Computed values

HSE06 on r²SCAN geometries run on amorphous InGaZnO4 of low density (4.75 g/cm³), O atom (bonded to 2 In and 1 Ga; 3.62 Å from the defect) at an O vacancy (charge +2; the missing O was bonded to 3 In; nearest metals In at 2.2 Å, In at 2.3 Å, In at 2.6 Å, Ga at 3.3 Å and Zn at 3.7 Å) (remark: such values missed their lab check; a learned potential made the glass; includes a lasting rearrangement of the glass) finished: quadrupole coupling C_Q of ¹⁷O = 5.55 MHz
HSE06 on r²SCAN geometries run on amorphous phase of In-Ga-Zn-O with 1:4:1 cation stoichiometry, O atom (bonded to 2 In and 1 Ga; 3.23 Å from the defect) at interstitial H (charge -1; as a hydroxyl; nearest metals Ga at 2.4 Å, Zn at 2.6 Å, In at 2.8 Å, In at 2.9 Å and Ga at 3.2 Å) (remark: such values missed their lab check; a learned potential made the glass; metals trap two of the electrons, and in HSE06 such forms are almost never as stable as charge +1) finished: quadrupole coupling C_Q of ¹⁷O = 5.31 MHz
r²SCAN run on amorphous phase of In-Ga-Zn-O with 1:1:4 cation stoichiometry, O atom (bonded to 1 In and 2 Zn; 3.91 Å from the defect) at interstitial H (charge -1; as a hydroxyl; nearest metals Zn at 2.3 Å, In at 2.6 Å, Ga at 2.7 Å, In at 2.8 Å and Ga at 2.8 Å) (remark: such values missed their lab check; a learned potential made the glass; it may ionize in a larger cell; metals trap two of the electrons, and in HSE06 such forms are almost never as stable as charge +1) finished: quadrupole coupling C_Q of ¹⁷O = 4.92 MHz, field-gradient asymmetry η = 0.28
r²SCAN run on amorphous phase of In-Ga-Zn-O with 1:1:2 cation stoichiometry, O atom (bonded to 2 In and 2 Zn; 2.94 Å from the defect) at an O vacancy holding two H (charge 0; as two H on metals; the missing O was bonded to 1 In, 1 Ga and 2 Zn; nearest metals In at 1.9 Å, Zn at 2.4 Å, Zn at 2.4 Å, Ga at 2.7 Å and Zn at 3.4 Å) (remark: such values missed their lab check; a learned potential made the glass; includes a lasting rearrangement of the glass; the sign means little, as η is near 1) finished: quadrupole coupling C_Q of ¹⁷O = 1.16 MHz, field-gradient asymmetry η = 0.96
HSE06 on r²SCAN geometries run on amorphous phase of In-Ga-Zn-O with 5:1:6 cation stoichiometry, O atom (bonded to 4 Zn; 2.76 Å from the defect) at an O vacancy holding two H (charge +2; as one H on metal and a hydroxyl; the missing O was bonded to 1 In and 3 Zn; nearest metals Zn at 1.8 Å, In at 2.0 Å, Zn at 2.4 Å, Zn at 2.4 Å and In at 3.6 Å) (remark: such values missed their lab check; a learned potential made the glass; includes a lasting rearrangement of the glass) finished: quadrupole coupling C_Q of ¹⁷O = 2.41 MHz
r²SCAN run on a-In-Zn-O (cation ratio In:Zn = 1:5), O atom (bonded to 1 In and 3 Zn; 3.44 Å from the defect) at an O vacancy (charge 0; the missing O was bonded to 1 In and 4 Zn; nearest metals Zn at 1.7 Å, Zn at 1.7 Å, In at 2.3 Å, Zn at 2.3 Å and Zn at 2.4 Å) (remark: such values missed their lab check; a learned potential made the glass; it may ionize in a larger cell) finished: quadrupole coupling C_Q of ¹⁷O = 1.50 MHz, field-gradient asymmetry η = 0.60
HSE06 on r²SCAN geometries run on amorphous phase of In-Ga-Zn-O with 2:1:1 cation stoichiometry, O atom (bonded to 2 In and 1 Zn at 1.86 to 2.12 Å), defect-free, melt-quenched sample 6 (remark: such values missed their lab check; a learned potential made the glass) finished: quadrupole coupling C_Q of ¹⁷O = 3.25 MHz
HSE06 on r²SCAN geometries run on a-Ga-Zn-O (cation ratio Ga:Zn = 5:1), O atom (bonded to 3 Ga; 3.08 Å from the defect) at interstitial H (charge -1; as H on metal; nearest metals Ga at 1.6 Å, Ga at 2.4 Å, Ga at 2.9 Å, Ga at 3.0 Å and Zn at 3.1 Å) (remark: such values missed their lab check; a learned potential made the glass; usually not the lowest form at this charge) finished: quadrupole coupling C_Q of ¹⁷O = 3.62 MHz